Simulation summary

The reaction O-H* + O-Ga(OH)2* → (O)2Ga(OH)* + H2O (condensation; following O-H* + GaMe3 → O-GaMe2* + CH4 and then O-GaMe2* + H2O → O-GaMe(OH)* + CH4 and then O-GaMe(OH)* + H2O → O-Ga(OH)2* + CH4; the grafted Ga is bonded to one O and one OH of the surface) on amorphous SiO₂ with a surface OH density of 4.1 nm⁻² (1.45 nm² cell) was studied in transition-state theory on r2SCAN+rVV10 (remark: not checked against measurements; one patch of a glass that a learned potential made; the products lie above the transition state), where its log₁₀ k at 100 °C (barrier crossing, k in s⁻¹) equals 8.1, its log₁₀ k at 200 °C (barrier crossing, k in s⁻¹) equals 9.0, its log₁₀ k at 300 °C (barrier crossing, k in s⁻¹) equals 9.6 and its log₁₀ k at 400 °C (barrier crossing, k in s⁻¹) equals 10.0. Within transition-state theory on rev-vdW-DF2//r2SCAN+rVV10, the reaction In(CH3)2* → InCH3* + CH3* (decomposition of an adsorbed fragment; the group's CH3 moves to a surface Al atom that is three or more bonds from its site, and its In atom bonds to a surface N atom that is two bonds from its site) at two bonded surface atoms (Al-H and N-In(CH3)2) on otherwise clean AlN(10-10) surface (1.23 nm² cell) (remark: r2SCAN+rVV10 missed its lab check on barriers; the saddle may be that of another motion) is found to have a log₁₀ k at 1600 °C (barrier crossing, k in s⁻¹) of 12.7. The etch step (*Si)(*SiH)SiI2 → the surface without it + SiI2(g) (SiI2 leaving; once the site has reacted with 1 HI) on Si(110), with one H on each top Si atom (1.25 nm² cell) was studied in transition-state theory on HSE06-D3(BJ)//r2SCAN+rVV10 (remark: r2SCAN+rVV10 missed its lab check on barriers), where its log₁₀ k at 25 °C (barrier crossing, k in s⁻¹) equals -10.7, its log₁₀ k at 250 °C (barrier crossing, k in s⁻¹) equals -0.1 and its log₁₀ k at 600 °C (barrier crossing, k in s⁻¹) equals 5.5. Within transition-state theory on HSE06-D3(BJ)//r2SCAN+rVV10, the ligand transfer F* + B(CH3)3 → CH3* + BF(CH3)2, which hands CH3 to a top Zn atom (originally bonded to 5 F) on (110) ZnF₂ (1.65 nm² cell) (remark: r2SCAN+rVV10 missed its lab check on barriers; the products lie above the transition state) is found to have a log10 of the rate coefficient in s⁻¹ for crossing the activation barrier from the adsorbed state, 150 °C of 0.4, a log10 of the rate coefficient in s⁻¹ for crossing the activation barrier from the adsorbed state, 250 °C of 2.7 and a log10 of the rate coefficient in s⁻¹ for crossing the activation barrier from the adsorbed state, 350 °C of 4.3. Within transition-state theory on HSE06-D3(BJ)//r2SCAN+rVV10, the reaction Ge2H5* → GeH* + GeH4(g) (elimination from an adsorbed fragment; the group's GeH3 leaves with one of its own H atoms) at the two atoms of one dimer (Ge-Ge2H5 and Ge-H) on otherwise H-passivated Si(001)-2×1 surface (2.36 nm² cell) (remark: not checked against measurements; the products lie above the transition state) is found to have a log10 of the rate constant in s⁻¹ from the start of the path at 400 °C of 1.8, a log10 of the rate constant in s⁻¹ from the start of the path at 600 °C of 4.4, a log10 of the rate constant in s⁻¹ from the start of the path at 800 °C of 6.0 and a log10 of the rate constant in s⁻¹ from the start of the path at 1000 °C of 7.1. The etch step (*Ge)3GeBr + H2O(g) + H2O(g) → (*Ge)3Ge(OH) + HBr(g) + H2O(g) (H2O replacing Br, with a second H2O as the proton's relay) on Ge(111):Br with one Br per top Ge (1.25 nm² cell) was studied in transition-state theory on rev-vdW-DF2//r2SCAN+rVV10 (remark: r2SCAN+rVV10 missed its lab check on barriers; a higher saddle may lie on the way), where its log10 of the rate coefficient in s⁻¹ for crossing the activation barrier from the adsorbed state, 25 °C equals -11.2, its log10 of the rate coefficient in s⁻¹ for crossing the activation barrier from the adsorbed state, 250 °C equals -2.9 and its log10 of the rate coefficient in s⁻¹ for crossing the activation barrier from the adsorbed state, 600 °C equals 1.3. The reaction N-SiMe(NMe2)2* + NH3 → N-SiMe(NH2)(NMe2)* + HNMe2 (co-reactant's ligand exchange; following N-H* + SiMe(NMe2)3 → N-SiMe(NMe2)2* + HNMe2; the grafted Si is bonded to one NH of the surface) on β-Si₃N₄(0001) (NH₂: 6.0/nm², NH: 6.0/nm²) (1.50 nm² cell) was studied in transition-state theory on r2SCAN+rVV10 (remark: this method missed its lab check on barriers), where its log10(k_f/s⁻¹) at 300 °C starting from the adsorbed pre-reaction complex equals -3.0 and its log10(k_f/s⁻¹) at 400 °C starting from the adsorbed pre-reaction complex equals -1.0. Within transition-state theory on rev-vdW-DF2//r2SCAN+rVV10, the reaction Zn(C2H5)2(g) → ZnC2H5* + C2H5* (dissociative adsorption) at the two atoms of one dimer (bare As and bare As) on clean β2(2×4) reconstruction of InAs(001) (the dimer is a top one, 2.96 nm² cell) (remark: r2SCAN+rVV10 missed its lab check on barriers; a lower path may exist) is found to have a lg(k/s⁻¹), adsorbed state → TS, at 400 °C of 2.3, a lg(k/s⁻¹), adsorbed state → TS, at 550 °C of 4.2 and a lg(k/s⁻¹), adsorbed state → TS, at 700 °C of 5.6.